With r2SCAN meta-GGA, we obtain for HfAl2Si in Cmcm an average net Bader charge per Hf atom of 1.20 e, an average net Bader charge per Al atom of 0.87 e and an average net Bader charge per Si atom of -2.93 e.

Calculations on CuAu5Si in P4/mmm with r2SCAN meta-GGA yield an average net Bader charge per Cu atom of 0.40 e, an average net Bader charge per Au atom of -0.28 e and an average net Bader charge per Si atom of 1.02 e.

With r2SCAN meta-GGA, we obtain for NiTiSrP2 in I-4m2 an average net Bader charge per Sr atom of 1.46 e, an average net Bader charge per Ti atom of 1.48 e, an average net Bader charge per Ni atom of -0.11 e and an average net Bader charge per P atom of -1.42 e.

Calculations on Sc3Zr5 in Cmmm with r2SCAN meta-GGA yield an average net Bader charge per Sc atom of 1.08 e and an average net Bader charge per Zr atom of -0.65 e.

With r2SCAN meta-GGA, we obtain for VPd5Au2 in Pbam an average net Bader charge per V atom of 1.33 e, an average net Bader charge per Pd atom of -0.13 e and an average net Bader charge per Au atom of -0.35 e.

Calculations on Rh4BaNaP4 in Cmmm with r2SCAN meta-GGA yield an average net Bader charge per Na atom of 0.87 e, an average net Bader charge per Ba atom of 1.33 e, an average net Bader charge per Rh atom of -0.17 e and an average net Bader charge per P atom of -0.38 e.

Calculations on Au2Rb6OCl2 in C2/m with r2SCAN+rVV10 yield an average net Bader charge per Rb atom of 0.80 e, an average net Bader charge per Au atom of -0.81 e, an average net Bader charge per O atom of -1.48 e and an average net Bader charge per Cl atom of -0.85 e.

With r2SCAN meta-GGA, we obtain for Tc2WSe4 in P1 an average net Bader charge per W atom of 1.11 e, an average net Bader charge per Tc atom of 0.57 e and an average net Bader charge per Se atom of -0.57 e.